Calculated properties

We ran HSE06+D3 on an ultrathin sheet of BiSeBr (P3m1) (4L) and found that its effective mass of electrons is 0.26 m_e.
We ran HISS on K2IrF6 (P-3m1) (remark: doubtful) and found that its calculated width of the largest electronic gap close to EF is 3.192 eV.
We ran PBEsol on Te substituting for I in CsRbBrI (P4/mmm) (12.5% Te) and found that its lattice parameter along the a axis is 5.195 Å, its unit-cell parameter c is 7.227 Å, its average nearest-neighbor distance at the 6-coordinate dopant site is 3.660 Å and its relative variation of the volume per atom is -0.170 %.
When a neutral aluminum-on-platinum antisite defect (10-fold site) in CaPt4Al6 (P-6m2) (vs. pure elements, 66 atoms/cell) is calculated with PBEsol, the defect formation enthalpy ΔHf is 1.77 eV.
We ran PBEsol on Li2US3 (C2/m) and found that its largest local magnetic moment (spin contribution) is 1.734 μB.
When the (110) surface plane of SrCa3Zn2 (P4mm) (film 10.5 angstroms in thickness) is calculated with r2SCAN, the E_vac − EF is 2.89 eV.
When Sc3RhNi2Sn3 (P-62m) is calculated with r2SCAN, the calculated band gap Eg is 0.00 eV.
We ran HSE06 on InGa5As4Sb2 (Pmm2) and found that its calculated width of the largest electronic gap close to EF is 0.583 eV and its calculated HOMO-LUMO gap is 0.583 eV.